{"formula": "gas-phase ligand exchange Al(CH3CH(CH3)O)(CH3)2 + SiCl(CH3)3 → Al(CH3)2Cl + Si(CH3)3(OCH(CH3)2)", "xc": "transition-state theory with Eckart tunneling on ωB97M-V//ωB97X-D3(BJ)", "remark": "not checked against measurements; overstated, as the saddle lies below the reactants", "decadic logarithm of the fraction of reactive collisions in the infinite-pressure limit at 100 °C": -5.9, "decadic logarithm of the fraction of reactive collisions in the infinite-pressure limit at 200 °C": -6.3, "decadic logarithm of the fraction of reactive collisions in the infinite-pressure limit at 300 °C": -6.4, "decadic logarithm of the fraction of reactive collisions in the infinite-pressure limit at 400 °C": -6.6}
{"formula": "gas-phase abstraction from Hf(CH3O)4 by NH2 to form Hf(CH3O)3(HCHO) and NH3", "xc": "transition-state theory with Eckart tunneling on ωB97M-V//ωB97X-D3(BJ)", "remark": "not checked against measurements; overstated, as the saddle lies below the reactants", "decadic logarithm of the fraction of reactive collisions in the infinite-pressure limit at 100 °C": -2.7, "decadic logarithm of the fraction of reactive collisions in the infinite-pressure limit at 200 °C": -3.1, "decadic logarithm of the fraction of reactive collisions in the infinite-pressure limit at 300 °C": -3.2, "decadic logarithm of the fraction of reactive collisions in the infinite-pressure limit at 400 °C": -3.3}
{"formula": "the gas-phase protolysis SiF(OCH3)3 + HF → SiF2(OCH3)2 + CH3OH", "xc": "transition-state theory with Eckart tunneling on ωB97M-V//ωB97X-D3(BJ)", "remark": "this method missed its lab check on rates", "decadic logarithm of the fraction of reactive collisions in the infinite-pressure limit at 100 °C": -11.5, "decadic logarithm of the fraction of reactive collisions in the infinite-pressure limit at 200 °C": -10.0, "decadic logarithm of the fraction of reactive collisions in the infinite-pressure limit at 300 °C": -9.0, "decadic logarithm of the fraction of reactive collisions in the infinite-pressure limit at 400 °C": -8.3}
{"formula": "the gas-phase protolysis Ta(CH3)3Cl2 + CH3OH → Ta(CH3O)(CH3)2Cl2 + CH4", "xc": "transition-state theory with Eckart tunneling on ωB97M-V//ωB97X-D3(BJ)", "remark": "this method missed its lab check on rates", "decadic logarithm of the fraction of reactive collisions in the infinite-pressure limit at 100 °C": -9.8, "decadic logarithm of the fraction of reactive collisions in the infinite-pressure limit at 200 °C": -8.9, "decadic logarithm of the fraction of reactive collisions in the infinite-pressure limit at 300 °C": -8.3, "decadic logarithm of the fraction of reactive collisions in the infinite-pressure limit at 400 °C": -7.9}
{"formula": "the gas-phase ligand exchange MoOF4 + TiCl4 → MoOClF3 + TiCl3F", "xc": "transition-state theory with Eckart tunneling on ωB97M-V//ωB97X-D3(BJ)", "remark": "not checked against measurements; part of the path wasn't followed, so the barrier may be higher", "decadic logarithm of the fraction of reactive collisions in the infinite-pressure limit at 100 °C": -7.9, "decadic logarithm of the fraction of reactive collisions in the infinite-pressure limit at 200 °C": -7.2, "decadic logarithm of the fraction of reactive collisions in the infinite-pressure limit at 300 °C": -6.8, "decadic logarithm of the fraction of reactive collisions in the infinite-pressure limit at 400 °C": -6.5}
{"formula": "protolytic elimination of HCl from GeCl2I2 + HI to form GeClI3 in the gas phase", "xc": "transition-state theory with Eckart tunneling on ωB97M-V//ωB97X-D3(BJ)", "remark": "this method missed its lab check on rates", "decadic logarithm of the fraction of reactive collisions in the infinite-pressure limit at 100 °C": -24.1, "decadic logarithm of the fraction of reactive collisions in the infinite-pressure limit at 200 °C": -19.9, "decadic logarithm of the fraction of reactive collisions in the infinite-pressure limit at 300 °C": -17.2, "decadic logarithm of the fraction of reactive collisions in the infinite-pressure limit at 400 °C": -15.2}
{"formula": "gas-phase protolysis Pt(CH3)2CpCl + HCl → Pt(CH3)CpCl2 + CH4", "xc": "transition-state theory with Eckart tunneling on ωB97M-V//ωB97X-D3(BJ)", "remark": "this method missed its lab check on rates", "decadic logarithm of the fraction of reactive collisions in the infinite-pressure limit at 100 °C": -23.1, "decadic logarithm of the fraction of reactive collisions in the infinite-pressure limit at 200 °C": -19.1, "decadic logarithm of the fraction of reactive collisions in the infinite-pressure limit at 300 °C": -16.4, "decadic logarithm of the fraction of reactive collisions in the infinite-pressure limit at 400 °C": -14.6}
{"formula": "protolytic elimination of HCl from ZrCl4 + HBr to form ZrBrCl3 in the gas phase", "xc": "transition-state theory with Eckart tunneling on ωB97M-V//ωB97X-D3(BJ)", "remark": "this method missed its lab check on rates", "decadic logarithm of the fraction of reactive collisions in the infinite-pressure limit at 100 °C": -7.4, "decadic logarithm of the fraction of reactive collisions in the infinite-pressure limit at 200 °C": -6.5, "decadic logarithm of the fraction of reactive collisions in the infinite-pressure limit at 300 °C": -5.9, "decadic logarithm of the fraction of reactive collisions in the infinite-pressure limit at 400 °C": -5.5}
{"formula": "the gas-phase abstraction Rh(EtCp)(CO)2 + H → Rh(cyclo[C(CHCH3)CHCHCHCH])(CO)2 + H2", "xc": "transition-state theory with Eckart tunneling on ωB97M-V//ωB97X-D3(BJ)", "remark": "not checked against measurements", "decadic logarithm of the fraction of reactive collisions in the infinite-pressure limit at 100 °C": -5.5, "decadic logarithm of the fraction of reactive collisions in the infinite-pressure limit at 200 °C": -4.9, "decadic logarithm of the fraction of reactive collisions in the infinite-pressure limit at 300 °C": -4.4, "decadic logarithm of the fraction of reactive collisions in the infinite-pressure limit at 400 °C": -4.1}
{"formula": "protolytic elimination of HF from RuF5 + HCl to form RuClF4 in the gas phase", "xc": "transition-state theory with Eckart tunneling on ωB97M-V//ωB97X-D3(BJ)", "remark": "this method missed its lab check on rates; in ωB97M-V at 300 °C it's limited by collisions, so only an upper bound; overstated, as the saddle lies below the reactants", "decadic logarithm of the fraction of reactive collisions in the infinite-pressure limit at 100 °C": 0.0, "decadic logarithm of the fraction of reactive collisions in the infinite-pressure limit at 200 °C": 0.0, "decadic logarithm of the fraction of reactive collisions in the infinite-pressure limit at 300 °C": -0.1, "decadic logarithm of the fraction of reactive collisions in the infinite-pressure limit at 400 °C": -0.4}
{"formula": "protolytic elimination of HF from WO(OH)F3 + H2O to form WO(OH)2F2 in the gas phase", "xc": "transition-state theory with Eckart tunneling on ωB97M-V//ωB97X-D3(BJ)", "remark": "this method missed its lab check on rates", "decadic logarithm of the fraction of reactive collisions in the infinite-pressure limit at 100 °C": -6.2, "decadic logarithm of the fraction of reactive collisions in the infinite-pressure limit at 200 °C": -6.0, "decadic logarithm of the fraction of reactive collisions in the infinite-pressure limit at 300 °C": -5.9, "decadic logarithm of the fraction of reactive collisions in the infinite-pressure limit at 400 °C": -5.8}
{"formula": "the gas-phase ligand exchange BBr3 + SiH2I2 → BBr2I + SiH2BrI", "xc": "transition-state theory with Eckart tunneling on ωB97M-V//ωB97X-D3(BJ)", "remark": "not checked against measurements", "decadic logarithm of the fraction of reactive collisions in the infinite-pressure limit at 100 °C": -21.6, "decadic logarithm of the fraction of reactive collisions in the infinite-pressure limit at 200 °C": -18.3, "decadic logarithm of the fraction of reactive collisions in the infinite-pressure limit at 300 °C": -16.1, "decadic logarithm of the fraction of reactive collisions in the infinite-pressure limit at 400 °C": -14.5}